DFT results

formula, case, theory, remark, largest surface-ward force on the departing fragment [eV/Å], elevation gain of the outgoing fragment where the pull-back force peaks [Å]
"reconstructed clean monoclinic HfO2(001) in which each replaced O then gave way to 2 F, at 5.7 per nm²", "recoil ejection of HfF from the surface, E_recoil = 12.41 eV applied to HfF as a whole along the outward surface normal, 3 Hf-O and 3 Hf-F surface bonds, Hf 1.69 Å below the topmost atom, 1.06 nm² cell, 0 K, single trajectory, desorbing fragment = kicked atoms and any ligands dragged along, minus those lost", r2SCAN molecular dynamics, "may be off, as the trajectory didn't conserve energy well", 5.08, 1.60